[PBEsol ΔSCF on r²SCAN+rVV10 geometries] am-InGaZnO4 with a surface OH concentration of 6.9 per nm², surface Ga atom (bonded to 4 O; 2.0 Å below the surface's top heavy atom; one of 2 alike) (remark: its lab check passed, but had no case like this; one small patch, and a learned potential made the glass; the surface is metastable, as it has a lower form; its calibration, in a metal, may not carry over): Ga 2p3/2 XPS binding energy on the vacuum scale with single-line experimental calibration = 1121.70 eV